DFT results

RPBE at r2SCAN's lattice gives the H–F complex (H_i–F_O) in ferroelectric orthorhombic hafnium dioxide (defect charge -2, O site with CN = 3, C1 point symmetry) a shortest defect bond length d_H-Hf from a single-k-point calculation in the 96-site supercell of 1.909 Å and a F–H bond length at the defect (96-site supercell, single k-point) of 2.174 Å.

DFT (r2SCAN) gives interstitial C near the interface of Al2O3 on 4H-SiC(0001) (4.0 Å into the amorphous Al2O3 from interface 2, the C face, (000-1), of 4H-SiC against Al2O3, bonded to 1 Al + 2 O at charge +2, bonded to 5 Al at charge -4) (remark: one site in one model; the glass itself may hold the carrier; includes a wider rearrangement of the stack; its depth differs with its charge; the same calculation in HSE06 missed its lab check) a 0/-3 trap level above the valence band edge of 4H-SiC of 1.91 eV.